When MnP-type ZrTe (Pnma) is calculated with r²SCAN+rVV10, the spin polarization of the current (negative for minority spin) is 0.00 %, the RMS Fermi velocity vF,rms is 3.08 10⁵ m/s, the lowest intraband plasma frequency over all polarization directions is 1.69 eV, the ρ × λ is 41.4 10⁻¹⁶ Ω m², the ρλ along the best axis is 31.7 10⁻¹⁶ Ω m² and the worst-axis ρλ product is 55.5 10⁻¹⁶ Ω m².

We ran r2SCAN on Y3HfN4 (Pm-3m) and found that its spin polarization of the current (negative for minority spin) is 0.00 %, its lowest intraband plasma frequency over all polarization directions is 4.69 eV, its largest plasma energy ħω_p along any direction is 4.69 eV, its ρ × λ is 20.6 10⁻¹⁶ Ω m², its ρλ along the best axis is 20.6 10⁻¹⁶ Ω m² and its worst-axis ρλ product is 20.6 10⁻¹⁶ Ω m².

We ran r2SCAN on cubic Zr4BN3 (Pm-3m) and found that its spin polarization of the current (negative for minority spin) is 0.00 %, its lowest intraband plasma frequency over all polarization directions is 5.34 eV, its largest plasma energy ħω_p along any direction is 5.34 eV, its ρ × λ is 12.5 10⁻¹⁶ Ω m², its ρλ along the best axis is 12.5 10⁻¹⁶ Ω m² and its worst-axis ρλ product is 12.5 10⁻¹⁶ Ω m².

We ran r²SCAN+rVV10 on orthorhombic Ba3HgTl (Cmcm) and found that its spin polarization of the current (negative for minority spin) is 0.00 %, its RMS Fermi velocity vF,rms is 4.16 10⁵ m/s, its lowest intraband plasma frequency over all polarization directions is 1.73 eV, its ρ × λ is 31.6 10⁻¹⁶ Ω m², its ρλ along the best axis is 23.7 10⁻¹⁶ Ω m² and its worst-axis ρλ product is 83.3 10⁻¹⁶ Ω m².

We ran r²SCAN+rVV10 on monoclinic Bi3Sb2Te2 (C2/m) and found that its spin polarization of the current (negative for minority spin) is 0.00 %, its RMS Fermi velocity vF,rms is 5.75 10⁵ m/s, its lowest intraband plasma frequency over all polarization directions is 2.40 eV, its ρ × λ is 25.7 10⁻¹⁶ Ω m², its ρλ along the best axis is 15.2 10⁻¹⁶ Ω m² and its worst-axis ρλ product is 47.4 10⁻¹⁶ Ω m².

We ran r²SCAN+rVV10 on orthorhombic Ta3AlC (Cmcm) and found that its spin polarization of the current (negative for minority spin) is 0.00 %, its RMS Fermi velocity vF,rms is 4.68 10⁵ m/s, its lowest intraband plasma frequency over all polarization directions is 2.37 eV, its ρ × λ is 18.5 10⁻¹⁶ Ω m², its ρλ along the best axis is 14.3 10⁻¹⁶ Ω m² and its worst-axis ρλ product is 39.4 10⁻¹⁶ Ω m².

When hexagonal WB4 (P63/mmc) is calculated with r2SCAN, the spin polarization of the current (negative for minority spin) is 0.00 %, the lowest intraband plasma frequency over all polarization directions is 2.25 eV, the largest plasma energy ħω_p along any direction is 4.81 eV, the ρ × λ is 30.0 10⁻¹⁶ Ω m², the ρλ along the best axis is 14.6 10⁻¹⁶ Ω m² and the worst-axis ρλ product is 63.1 10⁻¹⁶ Ω m².

We ran r2SCAN on cubic Ti6IrGa (Pm-3) and found that its spin polarization of the current (negative for minority spin) is 21 %, its lowest intraband plasma frequency over all polarization directions is 2.55 eV, its largest plasma energy ħω_p along any direction is 2.55 eV, its ρ × λ is 20.7 10⁻¹⁶ Ω m², its ρλ along the best axis is 20.7 10⁻¹⁶ Ω m² and its worst-axis ρλ product is 20.7 10⁻¹⁶ Ω m².